Simulation summary

Formula & Symmetry & System & Method & Peak power factor with electrons at 600 K for 10 fs [μW/(cm K²)] & Peak power factor with holes at 600 K for 10 fs [μW/(cm K²)] \\
\hline
AgCu3TiSe4 & P-43m & temperature: 600, doping: 21 & a relaxation time of 10 fs in r²SCAN with spin-orbit coupling & 32.7 & 48.6 \\
trigonal C$_{2}$ClSc$_{3}$ & P$\bar{3}$m1 & temperature: 600, doping: 21 & a relaxation time of 10 fs in r²SCAN with spin-orbit coupling & 33.5 & 82.1 \\
rhombohedral Cu$_{3}$K$_{3}$P$_{2}$ & R$\bar{3}$m & temperature: 600, doping: 19 & a relaxation time of 10 fs in r²SCAN & 43.4 & 32.6 \\
rhombohedral CO$_{2}$Ti$_{2}$ & R$\bar{3}$m & temperature: 600, doping: 20 & a relaxation time of 10 fs in r²SCAN with spin-orbit coupling & 60.2 & 28.7 \\
GaGeTe & R-3m & temperature: 600, doping: 20 & a relaxation time of 10 fs in r²SCAN with spin-orbit coupling & 34.6 & 8.5 \\
YAlH6 & R-3m & temperature: 600, doping: 21 & a relaxation time of 10 fs in r²SCAN with spin-orbit coupling & 48.1 & 97.5 \\